Calculated properties

Q: What does PBEsol on HSE06 geometries give for a complex of a S dopant on an O site and a S dopant on an O site (SO–SO) in monoclinic hafnium oxide (charge -1, spin 1/2, on the O site with 3 Hf at a mean 2.08 Å and the O site with 3 Hf at a mean 2.08 Å, about C1 symmetry, nucleus: Hf with 7 O at 2.04 to 2.28 Å, 3.35 Å from the atom with the most spin) (remark: hardly checked against measurements for such a metal; the orbital term is left out, and may be large; the isotropic part lacks core polarization)?
A: The isotropic ¹⁷⁷Hf hyperfine coupling a is -3.34 MHz and the axial ¹⁷⁷Hf hyperfine coupling b (A∥ = a + 2b) is 1.97 MHz.